DFT results

wurtzite AlN (P63mc), Li on Al's site, in its lowest form at each charge | DD-r2SCAN (remark: not checked against measurements) | lowest eigenvalue of the elastic dipole tensor in charge state 0 (positive for lattice expansion) 4.1 eV | median of the three elastic dipole tensor eigenvalues for the defect with charge 0 (positive when the crystal tends to expand) 5.9 eV | elastic dipole tensor, max. principal value (q = 0, > 0 for expansion) 9.1 eV
amorphous In-Zn oxide (In:Zn = 1:3), Zn atom (bonded to 4 O; 3.45 Å from the defect) at an O vacancy holding one H (charge +1; as H on metal; the missing O was bonded to 2 In and 2 Zn; nearest metals In at 2.1 Å, Zn at 2.2 Å, In at 2.5 Å, Zn at 2.7 Å and Zn at 2.7 Å) | HSE06 on r2SCAN geometries (remark: such values missed their lab check; a learned potential made the glass) | C_Q (e²qQ/h) of ⁶⁷Zn -4.6 MHz
reconstructed clean β-Ga2O3(010) surface after adsorption of 7.3 H/nm², reaction H(g) → H(surface), simulation cell with a 1.37 nm² cross-section parallel to the surface | HSE06//r2SCAN+rVV10 (remark: not checked against measurements; a rebuilt layer, which a real surface needn't reach) | average reaction energy from zero to this coverage -2.85 eV
amorphous mixed oxide of indium, gallium and zinc in the atomic proportions 2:1:2, O atom (bonded to 1 In, 2 Ga and 1 Zn; to 1 In and 2 Ga without the defect; 2.48 Å from the defect) at interstitial H (charge -1; as H on metal; nearest metals Ga at 1.6 Å, Ga at 2.1 Å, Zn at 2.9 Å, Ga at 3.2 Å and Ga at 3.2 Å) | r2SCAN (remark: such values missed their lab check; a learned potential made the glass; usually not the lowest form at this charge) | ¹⁷O QCC (C_Q) 4.80 MHz | ηQ 0.59
Sr-substituted polar orthorhombic Hf0.25Zr0.75O2 with Sr on 3.12% of cation sites and 1.56% of the O sites vacant to compensate it, cell and ions relaxed to zero stress, single Zr24Hf7SrO63 SQS cell, single-domain state, 1 along the long axis, 3 along P measured from the fluorite phase | HSE06 (remark: not checked against measurements) | piezoelectric charge coefficient (d33) -1.5 pm/V | piezoelectric charge coefficient (d31) -3.8 pm/V | piezoelectric charge coefficient (d32) -2.8 pm/V | piezoelectric charge coefficient (d15) -4.3 pm/V | piezoelectric charge coefficient (d24) 6.2 pm/V | effective piezoelectric coefficient d33,f of a clamped film along c -3.40 pm/V
hexagonal wurtzite AlN having Ca on 18.8% of its cation sites and compensating vacancies on 6.25% of its N sites, zero external stress, random alloy modelled by one Al39Ca9N45 SQS | HSE06 (remark: the same calculation in r2SCAN+rVV10 missed its lab check) | kt^2 5.3 %
NiAs-type IrSn (P63/mmc) | PBEsol (remark: not checked against measurements) | product of bulk resistivity and electron mean free path for current along a, with constant mean free path 9.82 ×10⁻¹⁶ Ω m² | (ρ₀λ)_c, constant mean free path 14.2 ×10⁻¹⁶ Ω m² | direction-averaged ρ₀λ product (constant mean free path approximation) 10.9 ×10⁻¹⁶ Ω m²
hexagonal La2O3 (P-3m1, trigonal), antimony dopant on a lanthanum site, charge +2, on the O site with 4 La at 2.37 to 2.45 Å, atom: O with 1 Sb at 2.07 Å and 4 La at 2.63 to 2.92 Å, 2.1 Å from the defect | r2SCAN | net Bader charge on O in the ground state -1.37 e | O Bader charge variation ΔQ with respect to the perfect lattice 0.07 e